Calculated properties

compound; symmetry; system; theory; computed Eg [eV]
F3 Kr1; #14; under 0.5 GPa; vdW-DF3-opt1; 2.51